Compound & Space group & System & Theory & Remark & Result \\
\hline
tetragonal AgAuLaGe$_2$ & I$\bar{4}$m2, #119 & (100) facet, 4.4-Å-thick slab & PBEsol & - & D(E) averaged from about 0.2 eV below to about 0.2 eV above E$_F$ 0.369 states/eV per atom \\
trigonal SbTeCl & P3m1, #156 & ultrathin sheet, 1-layer slab & HISS+SOC & doubtful & valence band maximum below the vacuum level 7.4 eV \\
tetragonal ZnIr$_4$La$_2$Ge$_3$ & P$\bar{4}$m2, #115 & Ga$_{Zn}$, substituted fraction x = 1/4 & PBEsol & - & energy of substitution -0.5 eV \\
trigonal Zn$_6$S$_5$Se & P31m, #157 & (10$\bar{1}$0) facet, 11.4-Å-thick slab & GAM & - & valence band maximum below the vacuum level 6.2 eV \\